Computed values

Compound & Symmetry & Case & Method & Remark & Result \\
\hline
PtPdV6SiGe3 & #6 & - & HSE & doubtful: it includes the strain energy of another functional's geometry & energy of mixing from PtPdV6Si4 and PtPdV6Ge4 in the Pm structure 1.556 meV/atom \\
CoPS & #31 & neutral antisite Co on the S sublattice, 24-atom cell & mTASK & - & net spin moment of the cell 3 μB; largest spin moment on one atom 2.319 μB \\
Na3InCl6 & #146 & substitutional Mg on the Na site (site 3 of 3), 1 in 9 & N12 & doubtful: the moment doesn't fit the electron count, so bands are partly filled on this k-mesh & net spin moment of the cell 0.778 μB; largest spin moment on one atom 0.275 μB \\
BeTl2SiTe4 & #121 & (100) slab, 8.3 Å film & r²SCAN & - & surface energy 0.19 J/m² \\
RbCdInCl6 & #149 & (11-20) slab, 13.3 Å film & HSE & - & calculated band gap 4.67 eV \\
TaMo3Se6Te2 & Cm & - & PET-OMAD-S (machine-learned potential) & doubtful: it includes the strain energy of another functional's geometry & energy of formation -0.62 eV per atom \\
La2Rh2Ga & #64 & - & SevenNet-l3i5 (machine-learned potential) & doubtful: it relaxed to a cell whose proportions differ from the given one's by over 8% & energy of formation -0.84 eV per atom \\
BaMg3 & #225 & (110) slab, 16.5 Å film & N12-SX & - & calculated band gap 0.00 eV \\
PtCu3 & R-3m & (11-20) surface, 6.6 Å film & r2SCAN+D3(BJ)-ATM & doubtful: the k-mesh, or the interpolation on it, may be too coarse & density of states within about 0.2 eV of the Fermi level 0.477 states/eV per atom \\
WPt9Cu2 & #123 & substitutional Fe on the Cu site, 1 in 8 & r2SCAN+rVV10 & doubtful & net spin moment of the cell 5.168 μB \\
Ta2NbNi3Al6 & Cm & neutral Ta vacancy (next to 7 Al, 5 Ni and 2 Ta), 36-atom cell, from the pure elements & r2SCAN+SOC & doubtful: it includes the strain energy of another functional's geometry & defect formation energy 1.60 eV \\
Mg2Al3GaO8 & Cm & - & EV93 & - & mean electronic relative permittivity 3.140; long-wavelength refractive index (mean over directions) 1.772 \\
rocksalt AmP & - & (001) slab, 8.4 Å film & r²SCAN & - & net moment 3.00 μB per atom \\
NiCu5Al2 & #70 & substitutional Hg on the Al site, 1 in 8 & TM & - & density of states within about 0.4 eV of the Fermi level 0.382 states/eV per atom \\
VMo2CrN4 & #187 & (11-20) slab, 6.9 Å film & r2SCAN+rVV10 & - & work function 4.21 eV \\
Zr2CoGa3 & #194 & - & GGA-PBEsol & - & volume 15.6 Å³ per atom \\
Ag2MnAlS4 & #5 & - & MACE-MPA-0 (machine-learned potential) & - & volume 21.8 Å³ per atom \\
BaSrGeSe4 & P21/m & Te substituting for Se (site 2 of 3), 1 in 16 & GLLB-SC & - & calculated widest gap near the Fermi level 2.798 eV; calculated gap between filled and empty levels 2.798 eV \\
MnGa4Al & #140 & neutral O interstitial, 24-atom cell & HSE & doubtful & net spin moment of the cell 9.646 μB \\
ordered Ba0.5Sr0.5MgBi2 & #107 & substitutional Pb on the Bi site (site 2 of 3), 1 in 20 & r²SCAN & doubtful & substitution energy 1.08 eV \\
La2ScZrAs4 & #10 & neutral La monovacancy (site 2 of 2), 32-atom cell & BEEF-vdW & - & density of states within about 0.4 eV of the Fermi level 0.234 states/eV per atom \\
YAl & Cmcm & - & HSE12+SOC & - & calculated band gap 0.00 eV \\
RbTl3I4 & #65 & - & r2SCAN+rVV10 & - & calculated widest gap near the Fermi level 2.712 eV; calculated gap between filled and empty levels 2.712 eV \\
CrSi & #129 & (100) slab, 10.5 Å film & r²SCAN & doubtful & net moment 0.36 μB per atom \\